Simulation summary

| Compound | Symmetry | Case | Method | Remark | Result | experimental value |
|---|---|---|---|---|---|---|
| Al3LuN4 | P3m1 | - | PBEsol | - | a 3.232 angstrom; c-axis lattice parameter 10.47 angstrom | - |
| Mg3Sb2 | P-3m1 | neutral Mg-site vacancy (6-fold site), magnesium-rich, 45 atoms/cell | PBEsol | - | defect formation enthalpy ΔHf 1.84 eV | - |
| BiSb3Se3Te3 | Cm | 2D sheet, thickness 1 layer | r2SCAN | doubtful | ionisation energy 5.70 eV | - |
| Sn6SiGeO16 | Pmmm | - | LAK | doubtful: it includes the strain energy of another functional's geometry | formation energy -2.05 eV atom⁻¹ | - |
| AlPS4 | I-4 | (100) face, 5.5 Å thick film | LDA | doubtful: it includes the strain energy of another functional's geometry | γ_surf 0.15 J/m^2 | - |
| NiPtW | Imm2 | (100) face, 6.8 Å thick film | LDA | - | D(E) averaged from about 0.2 eV below to about 0.2 eV above EF 0.862 states/eV per atom | - |
| W5Ge2Si8 | I4mm | Nb substituting for W (site 5 of 5), 10% Nb | PW91 | - | D(E) averaged from about 0.4 eV below to about 0.4 eV above EF 0.187 states/eV per atom | - |
| GaInSc2Y2N6 | C2 | - | PBEsol | - | formation energy -1.25 eV atom⁻¹ | - |
| ordered Si0.5Ge0.5 | Cm | - | PBE | - | V/N 22.1 Å³ per atom | - |
| SnO | Pmn21 | - | SCAN | - | harmonic mean of the directional hole effective masses 0.850 mₑ | - |
| TiSc2SiO7 | Cm | - | SevenNet-0 (machine-learned potential) | - | shear modulus (VRH average) 53.78 GPa; E_VRH 142.3 GPa; maximum phonon frequency at Γ (simulation cell) 948.1 1/cm; Poisson's ratio (Voigt–Reuss–Hill average) 0.323; longitudinal wave velocity of the polycrystalline aggregate 7.866 km/s; transverse sound velocity vt of the polycrystalline aggregate 4.021 km/s | - |
| ordered AlP0.8As0.2 | I-4 | (100) face, 13.2 Å thick film | LDA | - | calculated bandgap 0.40 eV | - |
| Co | - | (110)-oriented slab, thickness ~8 Å, Cu replacing the outermost Co atoms | r2SCAN | - | calculated bandgap 0.00 eV | - |
| Au2Ti | I4/mmm | (001) face, 12.7 Å thick film | PBE | - | D(E) averaged from about 0.2 eV below to about 0.2 eV above EF 0.961 states/eV per atom; spin polarization around the Fermi energy 27.80 %; highest spin moment of any atom 0.546 Bohr magnetons | - |
| Sn3SiO8 | Cmmm | neutral Sn vacancy (site 1 of 2), 24-atom cell | r2SCAN | - | calculated largest energy gap near the Fermi level 1.265 eV; calculated HOMO-LUMO energy gap ΔEHL 0.000 eV | - |
| CoTiSi | P31m | neutral Si-site vacancy (next to 3 Co and 6 Ti), supercell of 27 atoms | LDA | - | D(E) averaged from about 0.4 eV below to about 0.4 eV above EF 0.688 states/eV per atom | - |
| ordered Ga0.6Al0.4Sb | - | (11-20)-oriented slab, roughly 9 Å in thickness, corresponding to a {110} face of the cubic parent | PBE | - | ionisation energy 4.66 eV | - |
| VTaSe4 | P-6m2 | neutral Ta vacancy, 24-atom cell, from the pure elements | PET-OMat-S (machine-learned potential) | doubtful: it includes the strain energy of another functional's geometry | defect formation enthalpy ΔHf 4.03 eV | - |
| WNbSe4 | P-6m2 | neutral Nb-site vacancy, 24-atom supercell, elemental reference states | PBE+D3(BJ) | - | defect formation enthalpy ΔHf 4.30 eV | - |
| NbMoIr2Si2 | Pmc21 | - | PBE | - | total magnetic moment per atom 0.09 μB/atom | - |
| h-MgO | P63/mmc | (10-10) face, 12.2 Å thick film | HSE06 | - | calculated smallest direct gap 4.491 eV | bulk MgO (magnesia, Fm-3m): band gap 7.8 eV |
| 3C-SiC | F-43m | Bi substitutional on Si, 1 out of 16 | PBE+D3(BJ) | doubtful: it includes the strain energy of another functional's geometry | energy of substitution 6.00 eV | - |
| ordered Mg0.5Zn0.5Te | P3m1 | (11-20) face, 8.9 Å thick film | HSE06@PBE | - | ionisation energy 6.10 eV | - |
| BAs | P-6m2 | 2D sheet, 4-layer slab | r2SCAN | doubtful | ionisation energy 5.22 eV | - |
| AlIn2YN4 | Cm | - | PET-MAD-S 1.6 (machine-learned potential) | - | V/N 12.0 Å³ per atom | - |
| FeB-type TiSi | Pnma | - | PBEsol | - | formation energy -0.85 eV atom⁻¹ | formation enthalpy -164.6 kJ/mol, or -0.853 eV/atom (298 K) |
| Sr6MgCdIr2O12 | R32 | - | PBE | - | total magnetic moment per atom 0.09 μB/atom | - |
| GeSi2 | C2/m | (001) face, 10.0 Å film with H-terminated surfaces | PBEsol | - | electron affinity χ 3.72 eV | - |
| Sn3Ge2SiN8 | Pm | S substituting for N (site 1 of 8), 6.25% S | PBEsol | doubtful: the moment doesn't fit the electron count, so bands are partly filled on this k-mesh | calculated largest energy gap near the Fermi level 0.412 eV; calculated HOMO-LUMO energy gap ΔEHL 0.000 eV | - |
| Bi2Te3 | R-3m | 2D sheet, thickness 1 layer | PBE | - | ionisation energy 5.31 eV | Bi2Te3 (R-3m): ionisation energy 5.3 eV (photoemission threshold) |
| TaWMoP3 | P3m1 | - | SCAN | - | D(E) averaged from about 0.4 eV below to about 0.4 eV above EF 0.397 states/eV per atom | - |
| In2SbI | P63mc | sheet, 1 layer | r2SCAN+D3(BJ) | doubtful | electron affinity χ 3.74 eV | - |